## diffusion of the interstitial H along the Σ5 (310)[001] symmetric tilt grain boundary in CsCl-type IrAl
GGA-PBEsol results
remark: not checked against measurements
energy of the defect at the boundary minus that of the same defect in bulk IrAl: -1.53 eV